{"formula": "orthorhombic VTiHf2O8", "sg": "Pmmm, No. 47", "case": "neutral vanadium-on-hafnium antisite (site 2 of 2), 36 atoms per supercell, pure elements as reference", "xc": "HSE06", "remark": "doubtful: it includes the strain energy of another functional's geometry", "E_form [eV]": 3.41}
{"formula": "tetragonal In2ZnLaMg", "sg": "I-4m2, No. 119", "xc": "SOGGA", "electronic density of states near the Fermi level (within about 0.4 eV) [states/eV per atom]": 0.371}
{"formula": "orthorhombic ZnCu2Sr2(100) surface", "sg": "Immm, No. 71", "case": "8.5 Å thick", "xc": "r2SCAN+SOC", "remark": "doubtful: it includes the strain energy of another functional's geometry", "E_surf [J m-2]": 0.75}
{"formula": "monoclinic Ga3Pt2Mg4(110) surface", "sg": "C2/m, No. 12", "case": "8.1 Å thick", "xc": "EV93", "electronic density of states near the Fermi level (within about 0.2 eV) [states/eV per atom]": 0.483}